DFT results

When migration of interstitial N along the Σ3 (112) symmetric tilt grain boundary about [1-10] in CsCl-structured RuAl is calculated with GGA-PBEsol (remark: not checked against measurements), the segregation energy relative to the same defect in bulk RuAl (negative = favourable) is -1.06 eV.